Calculations on the gas-phase dissociation Ta(OMe)3 → Ta(OMe)2 + OCH3 with B2GP-PLYP-D3(BJ)//ωB97X-D3(BJ) (remark: not checked against measurements; a ground state's spin is unsure) yield an energy required to break the bond at T = 0 K of 4.87 eV. Calculations on HfCl2Br → HfClBr + Cl (gas phase) with PBE0-D3(BJ)//ωB97X-D3(BJ) (remark: not checked against measurements) yield an energy required to break the bond at T = 0 K of 5.23 eV.